CaMn2P2 (space group I4/mmm) was studied in PBEsol, where its a equals 3.812 Å, its length of lattice vector c equals 9.885 Å, its density equals 4.900 g/cm³, its average nearest-neighbor distance equals 2.382 Å, its min. Ca–1NN distance equals 3.000 Å and its distance from Ca to its farthest first-shell neighbor equals 3.121 Å.
Cd2Hg3ZnS6 (space group Cm) was studied in r2SCAN (remark: doubtful), where its ΔHf equals -0.51 eV per atom.
Within LDA, Heusler TiCo2Sn ((110) biaxial strain, ε = -1.5%) (remark: doubtful) is found to have an energy relative to the unstrained structure of 6.814 meV per atom and an average in-plane stress (tensile positive) of -4.867 GPa.
Au3Cu (space group Pm-3m) was studied in r2SCAN, where its bulk modulus B0 equals 155 GPa.
antiperovskite Ni3GaC was studied in SOGGA, where its VRH Poisson's ratio equals 0.349, its longitudinal acoustic velocity (polycrystalline average) equals 6.327 km/s, its aggregate shear-wave velocity VS equals 3.046 km/s and its θD^el equals 468.2 K.
Within PET-OMat-S (machine-learned potential), zirconium monosulfide (ZrS) (space group P4/nmm) is found to have a ΔHf of -1.48 eV per atom.
NaBrF2 (space group R-3m) ((0001) biaxial strain, ε = -3.6%) was studied in r2SCAN, where its median optical transition energy equals 8.701 eV, its energy relative to the unstrained structure equals 7.999 meV per atom and its average in-plane stress (tensile positive) equals -1.903 GPa.
Within r2SCAN, Al6Pb5 (space group R-3c) is found to have a modulus of rigidity (Hill average) of 24.76 GPa, an E_VRH of 62.61 GPa, an elastic stiffness coefficient c11 of 75.84 GPa, an elastic stiffness coefficient c12 of 23.77 GPa, an elastic stiffness coefficient c13 of 27.02 GPa and an elastic stiffness coefficient c33 of 93.51 GPa.
Within SevenNet-0+D3(BJ) (machine-learned potential), VNbO5 (space group P4/nmm) (remark: doubtful: it relaxed to a cell whose proportions differ from the given one's by over 8%) is found to have an average volume per atom of 13.2 Å^3/atom.
Cd2Zn4STe2Se3 (space group Cm) (-3% (001) biaxial strain, out-of-plane dimension fixed) was studied in PBEsol (remark: doubtful: two programs disagree under PBEsol), where its energy relative to the unstrained structure equals 21.28 meV per atom.
Sr2Ge3S8 (space group C2/m) was studied in GW (G₀W₀@HSE06), where its calculated VBM–CBM gap equals 1.98 eV.
Within r2SCAN, Sc2Zr6AsP3 (space group Amm2) is found to have a density of 5.908 g/cm³, an average nearest-neighbor distance of 2.726 Å, an a of 5.504 Å, a b-axis lattice constant of 5.505 Å, a length of lattice vector c of 14.94 Å and a Zr-site bond distance averaged over the first neighbor shell of 2.940 Å.
Within HSE06+BSE, Sc2GaF9 (space group P-3m1) (-2.4% uniaxial strain parallel to [0001]) is found to have a binding energy Eb of the lowest-energy direct exciton of 2.657 eV, an E_opt (first bright exciton) of 6.521 eV and a refractive index n at 589 nm with electron-hole interaction of 1.511.
Pd3Ni3Ge2Si2 (space group Cm) was studied in PET-OMat-S (machine-learned potential), where its ΔHf equals -0.35 eV per atom.
BiAs3Se6 (space group P2_1/m) (+1.5% (001) biaxial strain, out-of-plane dimension fixed) was studied in r2SCAN, where its electron effective mass equals 0.24 m0.
Within PBEsol, FeCo2Si (space group P4/mmm) is found to have a MAE per unit volume (positive for easy-axis anisotropy) of -0.519 MJ/m³, an orbital moment m_orb of the most strongly magnetic element of 0.064 μB, a VRH Poisson's ratio of 0.320, a longitudinal acoustic velocity (polycrystalline average) of 6.712 km/s, an aggregate shear-wave velocity VS of 3.452 km/s and a θD^el of 522.4 K.
Within rev-vdW-DF2, Sr2NiO2Br2 (space group I4/mmm) (treated as non-magnetic) is found to have an average volume per atom of 19.6 Å^3/atom.
Within PBEsol, Pd3Au2Ga2 (space group C2/m) (-2% uniaxial strain along [001]) (remark: doubtful: the cells may differ in a second way, such as a distortion that only some of them made, so their differences needn't come from the stated change) is found to have an average volume per atom of 15.6 Å^3/atom.
Pt3Pd4 (space group R3) was studied in r2SCAN+rVV10, where its average volume per atom equals 14.8 Å^3/atom.
Ru3Ir4Co (space group Amm2) was studied in SevenNet-l3i5 (machine-learned potential), where its modulus of rigidity (Hill average) equals 117.1 GPa, its E_VRH equals 313.7 GPa, its VRH Poisson's ratio equals 0.340, its longitudinal acoustic velocity (polycrystalline average) equals 5.345 km/s, its aggregate shear-wave velocity VS equals 2.635 km/s and its θD^el equals 366.1 K.
MnCuZn6 (space group P4/mmm) was studied in PBEsol, where its a equals 3.881 Å, its length of lattice vector c equals 6.998 Å, its density equals 8.046 g/cm³, its average nearest-neighbor distance equals 2.607 Å, its min. Zn–1NN distance equals 2.601 Å and its distance from Zn to its farthest first-shell neighbor equals 2.744 Å.
Nb8Ru (space group I4/mmm) (+1% uniaxial strain parallel to [100]) was studied in SG4, where its density of states within about 0.2 eV of the Fermi energy equals 1.014 states/eV per atom.
Ra2LaOsO6 (space group Fm-3m) ((001) biaxial strain, ε = +1%) was studied in r2SCAN, where its largest atomic spin magnetic moment equals 2.146 μB, its median optical transition energy equals 7.442 eV, its energy relative to the unstrained structure equals 2.632 meV per atom and its average in-plane stress (tensile positive) equals 2.768 GPa.
MgPb3S4 (space group C2/m) ((001) biaxial strain, ε = -1%) was studied in HSE06, where its average volume per atom equals 24.1 Å^3/atom.